Simulation summary

DFT-PBEsol gives the (010) face of CuAg5 in Amm2, #38 (d_slab = 4.2 Å) an E_surf of 1.2 J/m2. DFT (r2SCAN) predicts that the point defect S_Se (6-fold site) in AgScSe2 in R3m, #160 (on 1 of 14 sublattice sites) has a substitutional energy of -0.3 eV. r2SCAN+rVV10 gives the (100) face of AlInPAs in Pmn2_1, #31 (d_slab = 6.1 Å) an electron affinity of 4.7 eV. DFT (r2SCAN) predicts that the (110) surface of RhZn in Pm-3m (14.7 Å film) has an E_surf of 1.9 J/m2. DFT-PBEsol predicts that PtIr8 in I4/mmm, #139 has a K_0 of 374 GPa. DFT (r2SCAN) gives O substituting for N (next to 4 Ga) in Ga4AlN5 in Imm2 (1 in 25) a lattice parameter along the a axis of 3.171 Å, a b-axis lattice constant of 15.87 Å, a cell parameter along the c axis of 4.482 Å, a ⟨d⟩ from the doped site to its 4 NNs of 2.019 Å and a relative change in volume per atom of 0.870 %. DFT-PBEsol gives SnIrHf in F-43m, #216 (remark: without LO-TO splitting) a top zone-centre optical mode of 158 cm^-1. DFT (r2SCAN) predicts that the point defect Cl_O in NbO (niobium monoxide) in Pm-3m, #221 (on 1 of 12 sublattice sites) has an average DOS within approximately ±0.4 eV of the Fermi level of 0.441 states/eV per atom.